r²SCAN+rVV10 gives a surface Ga atom (bonded to 3 O, and to N of the adsorbate; 0.2 Å below the adsorbate-free surface's top heavy atom; one of 2 alike) beside the adsorbed product of the step Hf(NMe2)4 → Hf(NMe2)3* + NMe2* on clean (010) surface of β-Ga<sub>2</sub>O<sub>3</sub> (coverage 0.73 per nm²) (remark: the surface is metastable, as it has a lower form; the product may have lower forms) a shortest Ga–O bond length of 1.77 angstrom, a longest Ga–O bond length of 2.00 angstrom and a gallium–nitrogen bond distance to the adsorbate of 1.96 angstrom.